Computed values

Formula & Space group & Case & Method & Result \\
\hline
orthorhombic Co1 Cu2 Pt2 Ru1 Ti2 & Pmmm & 1/1 superlattice & PBE & largest local magnetic moment (spin contribution) 0.000 Bohr magnetons \\
tetragonal ordered TiTa₀.₅Nb₀.₅Ru₂ & P4/mmm & 2/2 superlattice & PBE & V/N 15.3 A^3/atom \\